Simulation summary

Crystal  Case  Theory  Remark  Highest temperature of the ALD window (scanned from 50 to 400 °C) [°C]
thermal ALD of rhodium on (111)-oriented rhodium by consecutive exposures to Rh(C<sub>2</sub>H<sub>4</sub>)<sub>2</sub>(acetylacetonate), O<sub>2</sub> and NH<sub>3</sub>  doses: 10 Pa for 2 s then 100 Pa for 10 s then 100 Pa for 10 s, with 5 s purges, acac: acetylacetonate  a mean-field microkinetic model on optB88-vdW//rev-vdW-DF2 (worse than guessing on published processes)  this model missed its lab check; depends on steps whose barriers are unknown; the model has no sink for the precursor's carbon, so any that stays limits growth; no sign that the precursor is stable  400